| crystal | system | theory | remark | result |
|---|---|---|---|---|
| gaseous FeF(CO)4⁻ | singlet, anion of: tetracarbonylfluoroiron | ωB97X-D3(BJ) | - | r(Fe-F) 1.969 Å; smallest iron–carbon internuclear separation (central atom to ligand) 1.753 Å; largest Fe–C separation between centre and ligand 1.802 Å; C-Fe-C bond angle (min.) 94 °; largest carbon–iron–carbon bond angle 120 °; C-Fe-F bond angle (min.) 86 ° |
| amorphous mixed oxide of indium, gallium and zinc in the atomic proportions 3:2:1 | O atom (bonded to 2 In and 1 Ga at 1.82 to 2.12 Å) (the higher in coupling of 2 such), pristine, quenched model 1 | LAK on r2SCAN geometries | such values missed their lab check; a learned potential made the glass | ¹⁷O NMR quadrupolar coupling parameter C_Q 5.14 MHz |